Crystal	Symmetry	Functional	Work function φ [eV]
(707̄1) CdAg₆ surface	R3̄, rhombohedral	DFT (r2SCAN)	4.23
(112̄2) In₃MgY₅ surface	P6₃/mcm, hexagonal	DFT (r2SCAN)	3.53
(112) V₅Ge₃ surface	I4/mcm, tetragonal	DFT (r2SCAN)	3.99
(103) Al₃FeMn₂ surface	P4/mmm, tetragonal	DFT (r2SCAN)	4.60